First-principles data

r2SCAN+D3(BJ) run on Po3SeS5 in P1 finished: formation energy = -0.1 eV per atom
LDA run on Ag2LiAsTeSe3 in P1 (remark: doubtful: it includes the strain energy of another functional's geometry) finished: formation energy = -0.2 eV per atom
LDA run on rhombohedral ZrSn5N8 in R-3m finished: formation energy = -0.4 eV per atom
r2SCAN+SOC run on trigonal Rb2KAt3 in P-3m1 finished: formation energy = -1.4 eV per atom
SevenNet-0 (machine-learned potential) run on Sr4In6O12Te in I-43m finished: formation energy = -1.9 eV per atom
r²SCAN run on tetragonal Rb2SeBr4 in I4/mmm finished: formation energy = -1.3 eV per atom
PET-MAD-S 1.6 (machine-learned potential) run on tetragonal ZrPt5Sb in P4/mmm finished: formation energy = -0.8 eV per atom
LDA run on triclinic MgGa2Se3Te in P1 finished: formation energy = -0.7 eV per atom
SevenNet-0+D3(BJ) (machine-learned potential) run on orthorhombic SrPdO3 in Cmcm (remark: doubtful: it relaxed to a cell whose proportions differ from the given one's by over 8%) finished: formation energy = -1.5 eV per atom
WC run on orthorhombic Ru3RhAu4 in C222 finished: formation energy = 0.4 eV per atom
HSE run on HfPdGeSi in Pmn21 finished: formation energy = -0.5 eV per atom
LDA run on tetragonal Cs2MgSnTe4 in I-42m (remark: doubtful: it includes the strain energy of another functional's geometry) finished: formation energy = -0.8 eV per atom
GGA-PBEsol run on tetragonal DyYV2O8 in I-4m2 finished: formation energy = -3.1 eV per atom
GGA-PBEsol run on Lu2Ru3Pt in R-3m finished: formation energy = -0.5 eV per atom
GGA-PBEsol run on AcBr2I in Cmcm finished: formation energy = -2.1 eV per atom
r²SCAN run on chalcopyrite AgGaSe2 finished: formation energy = -0.5 eV per atom [observed: formation enthalpy = -0.6203 eV/atom (298 K, EMF)]